{"compound": "HgGeBi2", "space_group": "I-42d", "method": "TPSS", "electronic density of states near the Fermi level (within about 0.4 eV) [states/eV per atom]": 0.247}
{"compound": "Ag₂AlFeS₄", "space_group": "I4̄, #82", "method": "DFT-LDA", "electronic density of states near the Fermi level (within about 0.4 eV) [states/eV per atom]": 0.470, "spin polarization ratio near the Fermi energy [%]": -8.35, "maximum local spin moment [μB]": 3.158}
{"compound": "NaLaNiCuAs₂", "space_group": "P3m1, #156", "system": "1:1 superlattice", "method": "DFT (PBEsol)", "electronic density of states near the Fermi level (within about 0.4 eV) [states/eV per atom]": 0.548, "GH [GPa]": 33.00, "VRH Young's modulus [GPa]": 82.59, "highest Γ-point phonon frequency of the simulation cell [1/cm]": 247.2, "polycrystalline Poisson's ratio ν (Hill average)": 0.251, "aggregate compressional wave velocity VP [km s⁻¹]": 4.050}
{"compound": "VMo₂", "space_group": "P3̄m1, #164", "method": "OFR2", "electronic density of states near the Fermi level (within about 0.4 eV) [states/eV per atom]": 0.628}
{"compound": "AsTe", "space_group": "Fm3̄m, #225", "method": "HSE06 hybrid DFT", "electronic density of states near the Fermi level (within about 0.4 eV) [states/eV per atom]": 0.444}
{"compound": "Ti2Sn", "space_group": "P63/mmc", "method": "DFT (PBEsol)", "electronic density of states near the Fermi level (within about 0.4 eV) [states/eV per atom]": 0.909}
{"compound": "MgNbFe₂", "space_group": "Fm3̄m, #225", "method": "HSE03", "electronic density of states near the Fermi level (within about 0.4 eV) [states/eV per atom]": 0.590, "spin polarization ratio near the Fermi energy [%]": -30.89, "maximum local spin moment [μB]": 3.386}
{"compound": "Sr2AgPdAu8", "space_group": "P-6m2", "system": "1 + 1 superlattice", "method": "DFT (PBEsol)", "remark": "doubtful", "electronic density of states near the Fermi level (within about 0.4 eV) [states/eV per atom]": 0.297}
{"compound": "Cd2ScN", "space_group": "R-3m", "method": "r2SCAN meta-GGA", "electronic density of states near the Fermi level (within about 0.4 eV) [states/eV per atom]": 0.554}
{"compound": "TaIrP", "space_group": "Pnma", "method": "HSE06 hybrid DFT", "electronic density of states near the Fermi level (within about 0.4 eV) [states/eV per atom]": 0.498}
{"compound": "HfTiNi3CuGa2", "space_group": "P3m1", "system": "1 + 1 superlattice", "method": "DFT-LDA", "electronic density of states near the Fermi level (within about 0.4 eV) [states/eV per atom]": 0.584}
{"compound": "Sc2Rh4Ni2BC", "space_group": "P4/mmm", "system": "1 + 1 superlattice", "method": "DFT (PBEsol)", "remark": "doubtful: the average over energy may be far from the value at the Fermi level itself, and can even change the other way", "electronic density of states near the Fermi level (within about 0.4 eV) [states/eV per atom]": 0.477}
{"compound": "AgInSTe", "space_group": "R3m, #160", "method": "r2SCAN meta-GGA", "electronic density of states near the Fermi level (within about 0.4 eV) [states/eV per atom]": 0.301}
{"compound": "Ge₂AsP", "space_group": "Amm2, #38", "system": "3:3 superlattice", "method": "HSE06 hybrid DFT", "remark": "doubtful: the k-mesh, or the interpolation on it, may be too coarse", "electronic density of states near the Fermi level (within about 0.4 eV) [states/eV per atom]": 0.179}
{"compound": "TaNbB₄", "space_group": "P6/mmm, #191", "system": "2:2 superlattice", "method": "r2SCAN meta-GGA", "electronic density of states near the Fermi level (within about 0.4 eV) [states/eV per atom]": 0.334, "GH [GPa]": 208.4, "VRH Young's modulus [GPa]": 509.5, "elastic modulus C11 [GPa]": 617.2, "elastic modulus C12 [GPa]": 133.0, "elastic modulus C13 [GPa]": 204.6}
{"compound": "LaNi₂Pb", "space_group": "Pmma, #51", "method": "WC", "electronic density of states near the Fermi level (within about 0.4 eV) [states/eV per atom]": 0.768}